DFT results

Task: estimate the r2SCAN ΔSCF on r2SCAN+rVV10 geometries result for a Ni atom (bonded to 4 C, and to Si and 2 Ni of the surface) of intact adsorbed Ni(CO)4 on bare NiSi (010) substrate (Pnma axes, b < a, c) (adsorbed at a surface density of 0.89 × 10¹⁴ per cm²) (remark: its lab check passed, but had no case like this; the thin slab distorts; the surface is metastable, as it has a lower form; partly dissociated, with a bond stretched by over 18%; at best metastable, as a reacted form is lower; less sure for a transition metal in a compound).
Answer: Ni 2p3/2 core-level shift with respect to the substrate line 0.32 eV, initial-state contribution to the Ni 2p3/2 core-level shift relative to the substrate peak 0.27 eV and final-state contribution to the Ni 2p3/2 core-level shift relative to the substrate peak 0.05 eV

Task: estimate the HSE06 ΔSCF on r2SCAN+rVV10 geometries result for a Ni atom (in C5H7NiO2; bonded to 2 O, and to 2 Si of the surface) of the adsorbed product of the step Si-H* + Ni(acac)2 → Si-Ni(acac)* + Hacac on dimerized Si(100) (2×1) with a monolayer of H, one on each dimer atom (adsorbed at a surface density of 0.85 × 10¹⁴ per cm²) (remark: not checked against measurements; the product may have lower forms; less sure for a transition metal in a compound).
Answer: core-level Ni 2p3/2 binding-energy shift (relative to Ni bonded to 4 O in gaseous Ni(acac)2) -3.49 eV